First-principles data

PET-OMat-S (machine-learned potential) predicts that the (101) surface of hafnium antimonide (HfSb<sub>2</sub>) (I4/mcm) (4.5 Å film) has a γ<sub>surf</sub> of 0.80 J/m2.
r2SCAN predicts that a Pt dopant on a Tl site (Pt<sub>Tl</sub>) (site 1 of 2) in Tl<sub>2</sub>HgGeBr<sub>6</sub> (R3) (1 in 6) (remark: doubtful) has a theoretical max. energy gap near E<sub>F</sub> of 0.720 eV.
r2SCAN predicts that a Re dopant on a Ta site (Re<sub>Ta</sub>) in WC-type TaN (1 in 18) has an average DOS within approximately ±0.4 eV of the Fermi level of 0.139 states/eV per atom.
HISS gives the (010) surface of cesium lithium antimonide (Cs<sub>2</sub>LiSb) (Cmcm) (21.8 Å film) a theoretical electronic band gap of 0.69 eV.
r2SCAN+SOC predicts that a neutral Ta-on-Ga antisite (Ta<sub>Ga</sub>) in Ta-Pt-Ga compound TaPt<sub>6</sub>Ga (P4/mmm) (32-atom cell, from the pure elements) (remark: doubtful: it includes the strain energy of another functional's geometry) has a formation energy E<sub>f</sub> of -0.03 eV.
r2SCAN predicts that the (100) surface of Mg-Nb-Ir compound MgNb<sub>2</sub>Ir<sub>2</sub> (P4/mbm) (11.5 Å film) has an average DOS within approximately ±0.2 eV of the Fermi level of 0.900 states/eV per atom.
r2SCAN gives Cl substituting for S in AgSO4 (P-1) (1 in 6) an average DOS within approximately ±0.4 eV of the Fermi level of 0.319 states/eV per atom.
r2SCAN predicts that a B dopant on a Si site (B<sub>Si</sub>) in chalcopyrite ZnSiAs<sub>2</sub> (1 in 8) has a lattice parameter a of 5.555 Å, a unit cell dimension c of 10.86 Å, a mean distance between the dopant and its 4 nearest neighbours of 2.133 Å and a lattice volume change on a per-atom basis of -2.529 %.
PET-OMat-S (machine-learned potential) predicts that a La dopant on a Sr site (La<sub>Sr</sub>) in Sr-Ir-Zn compound SrIrZn<sub>2</sub> (R3m) (1 in 8) has a substitution energy E<sub>sub</sub> of -0.56 eV.
SCAN+rVV10 predicts that the Fe-Co-Pd compound Fe<sub>3</sub>Co<sub>8</sub>Pd<sub>2</sub> (C2/m) (remark: doubtful: it includes the strain energy of another functional's geometry) has an E<sub>form</sub> of -0.05 eV/atom.
HSE06 gives the (110) surface of zirconium tantalum carbide (ZrTaC) (C2/m) (9.1 Å film) (remark: doubtful: it includes the strain energy of another functional's geometry) a γ<sub>surf</sub> of 2.92 J/m2.
PBEsol predicts that Sc8InS4 (I4/m) has a B<sub>0</sub> of 82 GPa.
SevenNet-l3i5 (machine-learned potential) predicts that CrIr5 (P-62m) has a mean atomic volume of 14.1 A^3/atom.
DD-RSH-CAM predicts that Cs4CdZnPb2 (C2/m) has a theoretical max. energy gap near E<sub>F</sub> of 0.775 eV and a theoretical energy gap between occupied and unoccupied states of 0.775 eV.
PBEsol+D3(BJ) gives the (11-20) surface of lithium calcium gallium fluoride (LiCaGaF<sub>6</sub>) (P312) (5.1 Å film) an electron affinity (EA) of 2.91 eV.
PBEsol gives SrCaZnP2 (Cmc21) a mean atomic volume of 22.6 A^3/atom.